DFT results

Cs2AuI (cesium gold iodide) in Cmcm
functional: PBEsol
remark: without LO-TO splitting
highest Γ-point phonon frequency: 83 cm⁻¹

NaGeSb in R3m
functional: PBEsol
remark: without LO-TO splitting
highest Γ-point phonon frequency: 220 cm⁻¹

strontium zirconium oxide (SrZrO3) in R-3c
functional: PBEsol
remark: without LO-TO splitting
highest Γ-point phonon frequency: 793 cm⁻¹

Hg2SSe in P63mc
functional: PBEsol
remark: without LO-TO splitting
highest Γ-point phonon frequency: 254 cm⁻¹

In7PAs6 in R3m
functional: PBEsol
remark: without LO-TO splitting
highest Γ-point phonon frequency: 309 cm⁻¹

intermetallic Ti5Cr in P4/mmm
functional: PBEsol
remark: without LO-TO splitting
highest Γ-point phonon frequency: 261 cm⁻¹

vanadium(IV) telluride (VTe2) in P-3m1
functional: r2SCAN+D3(BJ)
remark: without LO-TO splitting
highest Γ-point phonon frequency: 267 cm⁻¹

beta-divanadium nitride in P-31m
functional: HSE06
remark: without LO-TO splitting
highest Γ-point phonon frequency: 699 cm⁻¹

Zn7HgS6Te2 in P3m1, biaxial ε∥ = +3%, (0001) plane
functional: PBEsol
remark: without LO-TO splitting
highest Γ-point phonon frequency: 325 cm⁻¹

intermetallic ZrNiAgAl in P-6m2
functional: PBEsol
remark: without LO-TO splitting
highest Γ-point phonon frequency: 321 cm⁻¹

Rb3TeF in Pm-3m
functional: r2SCAN
remark: without LO-TO splitting
highest Γ-point phonon frequency: 191 cm⁻¹

intermetallic Ti3NbIn2 in P4/mmm, at a pressure of 10 GPa
functional: HISS+SOC
remark: without LO-TO splitting
highest Γ-point phonon frequency: 300 cm⁻¹

intermetallic La2AgIn3 in P3m1
functional: PET-OMAD-S (machine-learned potential)
remark: without LO-TO splitting
highest Γ-point phonon frequency: 153 cm⁻¹

InSbV2O8 in P2, with the lattice vectors of BiSbV2O8
functional: PET-MAD-S 1.6 (machine-learned potential)
remark: without LO-TO splitting
highest Γ-point phonon frequency: 908 cm⁻¹

Al4In4PAs7 in R3m
functional: PBEsol
remark: without LO-TO splitting
highest Γ-point phonon frequency: 428 cm⁻¹

Y2GeC in R-3m
functional: PBEsol
remark: without LO-TO splitting
highest Γ-point phonon frequency: 449 cm⁻¹